Calculated properties

According to HSE03, Y₂ScInF₁₂ (yttrium scandium indium fluoride) [I4̄2m] (remark: doubtful: it includes the strain energy of another functional's geometry) has a formation energy referenced to the C2 phases of YScF₆ and YInF₆ of -1.691 meV atom⁻¹.